DFT results

| Formula | System | Functional | Ground-state Bader charge of Ir [e] | Final-state partial charge on Ir from Bader analysis, including the charge of the core hole [e] |
|---|---|---|---|---|
| Ir(111), with a quarter layer of O in fcc hollows (2×2) | surface Ir atom (bonded to 9 Ir, and to C of the adsorbate; 1.1 Å below the adsorbate-free surface's top heavy atom) beside intact adsorbed Pt(MeCp)Me3, coverage 0.98 per nm² | r2SCAN on r2SCAN+rVV10 geometries | 0.04 | -0.13 |